Compound  Symmetry  Case  Functional  Remark  Result
Al3Zr2Hf2  P6/mmm, #191  -  LDA  -  density of states within about 0.2 eV of the Fermi energy 0.540 states/eV per atom
PdRhMg4  P4/mmm, #123  -  PBEsol  -  density of states within about 0.2 eV of the Fermi energy 0.353 states/eV per atom; Hill shear modulus 37.74 GPa; VRH Young's modulus 95.25 GPa; elastic constant C11 116.7 GPa; elastic constant C12 69.29 GPa; elastic constant C13 53.18 GPa
Ti3CuAl2  P2/m  -  HSE06  -  density of states within about 0.2 eV of the Fermi energy 0.635 states/eV per atom
Au3Ge  Pm-3m  -  HSE06  -  density of states within about 0.2 eV of the Fermi energy 0.267 states/eV per atom; Hill shear modulus 8.91 GPa; VRH Young's modulus 26.07 GPa; elastic constant C11 130.6 GPa; elastic constant C12 113.2 GPa; elastic constant C44 9.04 GPa
Ta3PtN  Pmmm  -  r²SCAN+SOC  -  density of states within about 0.2 eV of the Fermi energy 0.611 states/eV per atom
TaZrTiSe6  P3m1, #156  under biaxial strain of +0.75% in the (0001) plane  HSE06  -  density of states within about 0.2 eV of the Fermi energy 0.299 states/eV per atom
VPd3  Pm-3m  +2.4% biaxial strain in the (111) plane, other dimensions held  HSE06  not the ground state  density of states within about 0.2 eV of the Fermi energy 0.380 states/eV per atom; degree of spin polarisation around E_F 11.91 %; maximum spin magnetic moment on a single atom 1.971 μB; strain energy per atom 2.148 meV atom⁻¹; ⟨σ_∥⟩ (tension positive) 8.978 GPa
InSc2Ag  P4/mmm, #123  -  PBEsol  -  density of states within about 0.2 eV of the Fermi energy 1.078 states/eV per atom; Hill shear modulus 31.52 GPa; VRH Young's modulus 83.91 GPa; elastic constant C11 146.6 GPa; elastic constant C12 25.19 GPa; elastic constant C13 76.37 GPa
ordered Ge0.5Si3.5C  R3m, #160  under biaxial strain of -1% in the (0001) plane  HSE06  -  density of states within about 0.2 eV of the Fermi energy 0.051 states/eV per atom; strain energy per atom 2.402 meV atom⁻¹; ⟨σ_∥⟩ (tension positive) -2.368 GPa
TaRuCN  Amm2, #38  -  HISS  -  density of states within about 0.2 eV of the Fermi energy 0.331 states/eV per atom
epsilon-TaN  P-62m, #189  at 8 GPa  r2SCAN  -  density of states within about 0.2 eV of the Fermi energy 0.082 states/eV per atom
L10 NiMn  -  -  SOGGA11  -  density of states within about 0.2 eV of the Fermi energy 0.804 states/eV per atom; avg. Fermi velocity v_F 3.306 10⁵ m/s; degree of spin polarisation around E_F -56.27 %; maximum spin magnetic moment on a single atom 3.528 μB
Au2MoMg  P4/mmm, #123  lattice parameters set to MgMoIr2 values  WC  -  density of states within about 0.2 eV of the Fermi energy 0.422 states/eV per atom; avg. Fermi velocity v_F 5.760 10⁵ m/s
Sc3Pd2Cu  P4/mmm  -  HSE03  -  density of states within about 0.2 eV of the Fermi energy 0.606 states/eV per atom; Hill shear modulus 48.79 GPa; VRH Young's modulus 126.8 GPa; elastic constant C11 178.6 GPa; elastic constant C12 67.13 GPa; elastic constant C13 71.51 GPa
NiWTi2  Fm-3m, #225  -  HSEsol+SOC  -  density of states within about 0.2 eV of the Fermi energy 0.306 states/eV per atom; avg. Fermi velocity v_F 3.553 10⁵ m/s; Hill shear modulus 91.86 GPa; VRH Young's modulus 238.8 GPa; elastic constant C11 340.4 GPa; elastic constant C12 128.2 GPa
InRh3CaGe  P-6m2, #187  -  PBEsol  -  density of states within about 0.2 eV of the Fermi energy 0.579 states/eV per atom; Hill shear modulus 47.93 GPa; VRH Young's modulus 128.0 GPa; elastic constant C11 156.0 GPa; elastic constant C12 87.76 GPa; elastic constant C13 121.3 GPa